According to DD-PBE0 on HSE06 geometries, a H–Ti defect pair (H_i–Ti_Hf) in ferroelectric orthorhombic hafnium(IV) oxide (charge +2, spin 1/2, about C1 symmetry, nucleus: Hf with 7 O at 2.11 to 2.22 Å, 2.16 Å from the atom with the most spin) (remark: hardly checked against measurements for such a metal; the electron may be partly the host's own; the isotropic part lacks core polarization) has an isotropic ¹⁷⁷Hf hyperfine coupling a of -13.2 MHz and an axial ¹⁷⁷Hf hyperfine coupling b (A∥ = a + 2b) of -0.47 MHz.